r2SCAN ΔSCF on r2SCAN+rVV10 geometries gives a C atom (bonded to 3 H and C) of intact adsorbed EtSH on bare monoclinic HfO2(001) (coverage 0.95 per nm²) (remark: not checked against measurements; the surface is metastable, as it has a lower form; at best metastable, as a reacted form is lower) a C 1s ΔBE vs. C bonded to 3 H and C in EtSH gas of -0.17 eV, an initial-state part of the C 1s shift (relative to C bonded to 3 H and C in gaseous EtSH) of 0.87 eV and a final-state (screening) part of the C 1s shift (relative to C bonded to 3 H and C in gaseous EtSH) of -1.04 eV. r2SCAN ΔSCF on r2SCAN+rVV10 geometries predicts that a C atom (in a molecule with no bond to the surface; bonded to 3 H and C; one of 2 alike) of intact adsorbed Ru(EtCp)2 on bare, unpassivated (110) NiAl (coverage 1.08 per nm²) (remark: not checked against measurements; the hole is probably overscreened in this small cell) has a core-level C 1s binding-energy shift (relative to C bonded to 3 H and C in gaseous Ru(EtCp)2, after adding the adsorbate-free surface's work function) of -0.88 eV and a final-state (screening) part of the C 1s shift (relative to C bonded to 3 H and C in gaseous Ru(EtCp)2, after adding the adsorbate-free surface's work function) of -1.30 eV. PBEsol ΔSCF on r2SCAN+rVV10 geometries predicts that a C atom (bonded to 2 H and 2 C; one of 2 alike) of intact adsorbed BuNH2 on Si(100)-(2×1):Cl with Cl–Si–Si–Cl dimers (coverage 0.85 per nm²) (remark: not checked against measurements) has a core-level C 1s binding-energy shift (relative to C bonded to 2 H and 2 C in gaseous BuNH2, 1.52 and 1.52 Å from its heavy neighbours) of 0.17 eV. HSE06 ΔSCF on r2SCAN geometries predicts that O on C's site next to interstitial H in 4H-SiC (P63mc) (4H polytype, charge +1, on the C site with 4 Si at 1.88 to 1.90 Å, atom: C with 4 Si at 1.88 to 1.93 Å, 3.1 Å from the defect) (remark: such values missed their lab check) has a C 1s binding energy shift with respect to the corresponding site in the pristine bulk of 0.69 eV and a C 1s core-level shift with respect to the site-averaged pristine bulk value of 0.67 eV. HSE06 ΔSCF on r2SCAN+rVV10 geometries predicts that a C atom (in C6H10; bonded to 2 H and 2 C; one of 2 alike) of reacted 3-hexyne (inserted into a surface Si-O bond) on dried amorphous SiO2, with strained, exposed Si and 1.4 free OH per nm² (coverage 0.69 per nm²) (remark: not checked against measurements; one small patch, and a learned potential made the glass; the surface is metastable, as it has a lower form; other products may be lower) has a core-level C 1s binding-energy shift (relative to C bonded to 2 H and 2 C in gaseous hexyne) of -0.64 eV. PBEsol ΔSCF on r2SCAN+rVV10 geometries predicts that a C atom (bonded to 2 H, C and Si) of intact adsorbed Si(nPr)Cl3 on bare Mo(110) (coverage 0.89 per nm²) (remark: not checked against measurements; at best metastable, as a reacted form is lower) has a core-level C 1s binding-energy shift (relative to C bonded to 2 H, C and Si in gaseous Si(nPr)Cl3, after adding the adsorbate-free surface's work function) of -1.15 eV. HSE06 ΔSCF on r2SCAN+rVV10 geometries gives a C atom (in C5H5Mg; bonded to H, 2 C and Mg; one of 2 alike) of the adsorbed product of the step N-H* + MgCp2 → N-Mg(C5H5)* + CpH on NH₂/NH-terminated β-Si₃N₄(0001) with 6.0 NH₂ nm⁻² and 6.0 NH nm⁻² (coverage 0.67 per nm²) (remark: not checked against measurements; the product may have lower forms) a C 1s binding energy shift relative to C bonded to H, 2 C and Mg in gas-phase MgCp2 of -2.24 eV. PBEsol ΔSCF on r2SCAN+rVV10 geometries predicts that a C atom (in CH3; bonded to 3 H, and to Si of the surface) of reacted ZnMe2 (split into CH3Zn (on Ni and Si) and CH3 (on Si)) on bare NiSi(010), in the setting Pnma, whose b is the shortest axis (coverage 0.89 per nm²) (remark: not checked against measurements; the thin slab distorts; the surface is metastable, as it has a lower form; other products may be lower) has a core-level C 1s binding-energy shift (relative to C bonded to 3 H and Zn in gaseous ZnMe2, after adding the adsorbate-free surface's work function) of -1.38 eV.